First-principles data

| crystal | space group | functional | result |
|---|---|---|---|
| Ca4Ir2N4PtRh | Fmmm, no. 69 | DFT (PBEsol) | density of states within about 0.4 eV of the Fermi energy 0.372 states/eV per atom |
| As2Li3Sc | P-3m1, no. 164 | DFT (PBEsol) | elastic stiffness c33 116.2 GPa; elastic stiffness c44 51.80 GPa; ν_VRH 0.177; longitudinal wave velocity of the polycrystalline aggregate 5.753 km/s; polycrystalline shear wave velocity 3.604 km/s; Debye temperature (elastic) 473.6 K |